First-principles data

NiSi [Pnma, orthorhombic], MnP-type structure, axes b < a < c, in uniaxial strain normal to (010), lateral lattice held
functional: DFT-r2SCAN
remark: past the first instability in r2SCAN
volume change at 37.5% tensile strain: 37.5 %

monoclinic HfO₂ [P2₁/c, monoclinic], fluorine–silicon complex (F(O)–Si(Hf)), charge 0, spin 1/2, on the O site with 3 Hf at a mean 2.08 Å, about C1 symmetry, nucleus: F with 2 Hf at 2.07 to 2.19 Å, part of the defect, 2.54 Å from the atom with the most spin
functional: DFT-HSE06
Voronoi spin population of the atom: 0.047 electrons
s-projected spin magnetization within the atom's PAW sphere: 0.003 electrons
net p-electron spin within the atom's projector augmented-wave sphere: 0.014 electrons

hydroxylated α-cristobalite SiO₂(101) (single silanols, 4.9 OH/nm²), band of the Si-O stretch of OH bonded to Ru and Si (mixed with the C-C stretch of CH2 bonded to two C; 2 modes per cell) at the reacting site after the step Ru(chd)(CO)3 → Ru(chd)(CO)2* + CO (chd = 1,3-cyclohexadiene), 1.6 nm² cell
functional: DFT-PBEsol
remark: the product may have lower forms
mean internuclear distance r of the bonds taking part in the stretch: 1.658 Å

B on Si's site with added H near the interface of SiO2 on Si0.75Ge0.25(001) strained to Si, 3.5 Å into the Si0.75Ge0.25 from interface 1
functional: HISS
remark: one site in one model; one charge is only metastable; the same calculation in HSE06 missed its lab check
trap energy E_T − E_V for the 0/-1 transition, with respect to the Si₀.₇₅Ge₀.₂₅ valence band: 1.42 eV